rev-vdW-DF2 run on SiI(ads) on the mixed Ni–Si termination of NiSi(010) (unit cell edges b < a < c) finished: net Bader charge of the adsorbate = 0.10 e, work-function difference between the surface with and without the adsorbate, one adsorbate per 1.16 nm² = 0.08 eV, top harmonic vibrational frequency of the adsorbed species = 388 cm^-1
HISS run on vacant S site near the amorphous Al2O3/monolayer MoS2 interface, 1.5 Å into the monolayer MoS2 from interface 1, total charge +1, reaction: H in the S vacancy → the vacancy + H on a nearby anion (remark: one path at one site in one model; an end point may not be fully relaxed; not checked against measurements) finished: forward activation energy = 1.88 eV